DFT results

HSE06 predicts that the (11-20) surface of Ta4GaGeC2 [P-6m2] (4.7 Å film) (remark: doubtful: the k-mesh, or the interpolation on it, may be too coarse) has a workfunction of 4.03 eV.
HSE06 predicts that the (010) surface of Ta2SnO6 [C2/m] (3.8 Å film) has a mean nearest-neighbour (NN) spacing of 1.887 Å, a vertical distance between the film's topmost and bottommost nuclei of 2.315 Å and a minimum atomic pair distance r_min of 1.837 Å.
HSE06 predicts that a Na_Ca center in Au1 Ca3 Ge2 Sn3 [P31m, no. 157] (sublattice concentration 1/9) has a DOS near EF (about ±0.4 eV) of 0.327 states/eV per atom.
vdW-DF-cx predicts that Ir substituting for Ca in K2NiF4-type Ca2SiO4 [I4/mmm] (1 in 10) has a net magnetic moment of the simulation cell (spin only) of 1 μ_B and a highest spin magnetic moment among all atomic sites of 0.772 μ_B.
HSE06 predicts that Al3 Pt2 [P3̄m1, no. 164] has a volume of 15.9 Å3/atom.
r2SCAN gives a Hg_Ag center (4-fold site) in Ag2 S3 Si1 [P2₁/c, no. 14] (sublattice concentration 1/8) a unit-cell edge length a of 6.654 Å, a length of lattice vector b of 6.693 Å, a c lattice constant of 13.46 Å, a doped-site bond distance d_avg, averaged over the 4 nearest neighbours of 2.880 Å and a change in cell volume per atom of 2.771 %.
PBEsol gives a Si_Sb center in Ag1 Cu2 Sb1 Se4 [I4̄2m, no. 121] (sublattice concentration 1/4) a DOS near EF (about ±0.4 eV) of 0.357 states/eV per atom.
PBEsol gives the (100) surface of GdPt2Si2 [P4/nmm] (4.2 Å film) a DOS near EF (about ±0.2 eV) of 0.719 states/eV per atom, an electron spin polarization in an energy window around EF of -15.99 % and a highest spin magnetic moment among all atomic sites of 6.932 μ_B.